Formula & Symmetry & Case & Functional & Result \\
\hline
monoclinic Ga$_{2}$S$_{3}$ & #9 & - & Boltzmann equation in r²SCAN & fractional contribution of intermode tunnelling to κ$_{ph}$ at T = 300 K from the phonon Boltzmann equation in r2SCAN 1.19 %; κ$_{L}$,max/κ$_{L}$,min at 300 K (r2SCAN, BTE) 1.70; smallest principal value of the lattice thermal conductivity tensor at 300 K from the Boltzmann transport equation with r²SCAN 6.29 W/(m K); ⟨Γ/ω⟩ (phonon BTE, r2SCAN, 300 K) 1.03 %; r2SCAN direction-averaged lattice thermal conductivity κ$_{L}$ at 300 K 7.9 W/(m K) \\
MgNb$_{6}$O$_{16}$ & #1 & temperature: 300 & r2SCAN & lattice thermal conductivity along the c axis at 300 K (BTE, r2SCAN) 3.30 W/(m K) \\
YbSn$_{3}$ & #221 & - & r2SCAN & density ρ 8.56 g/cm³; E$_{compound}$ − E$_{competing}$ phases -13 meV/atom; cohesive energy (E$_{coh}$) 3.37 eV/atom \\
La$_{3}$RuN$_{5}$ & #130 & - & r²SCAN+rVV10 & density ρ 7.03 g/cm³; E$_{compound}$ − E$_{competing}$ phases 74 meV/atom; DOS at E$_{F}$ 0.05 per eV per atom \\